| crystal | space group | theory | result |
|---|---|---|---|
| Br₂CaClTl | Amm2, no. 38 | r²SCAN+rVV10, at 0 K, by one route | spontaneous polarization 16.0 μC cm⁻² |
| Ag₃Na₂P₂Rb | R-3m, no. 166 | optB86b-vdW | cell volume per atom 23.4 Å^3/atom |
| In₅N₃ | P3m1, no. 156 | r²SCAN+rVV10 | current spin polarization (I_maj − I_min)/(I_maj + I_min) 0.0 %; root mean square Fermi velocity 7.55 10⁵ m/s; min. plasma freq. over all directions 1.22 eV; ρλ figure of merit 31.6 10⁻¹⁶ Ω m²; best-axis ρλ product 21.7 10⁻¹⁶ Ω m²; ρλ along the worst axis 337.1 10⁻¹⁶ Ω m² |
| ordered LiI₀.₅Br₀.₅ | I-42d, no. 122 | DFT-r2SCAN | crystallographic density Dx 3.18 g/cm^3; energy above the lowest-energy combination of other phases 8 meV per atom; atomization energy per atom 2.99 eV atom⁻¹ |
| B₂C₄Cs | P-6m2, no. 187 | DFT-r2SCAN | formation energy 1.33 eV atom⁻¹ |
| CSnTi₂ MAX phase | P6₃/mmc, no. 194 | DFT-r2SCAN | solar absorption efficiency of a flat surface 47 %; plasmonic figure of merit −ε′/ε″ at 532 nm 0.00; reflectivity at 532 nm 49 %; visible light transmittance of a film 10 nm thick 25 %; variation of reflectance R with polarisation at 532 nm 15 points |
| CaP₂Se₆Sn | R3, no. 146 | DFT-HSE06 | calculated energy gap 2.20 eV |
| Cs₂H₆IrLi | Fm-3m, no. 225 | DFT-r2SCAN | total magnetic moment per atom 0.00 μ_B/atom |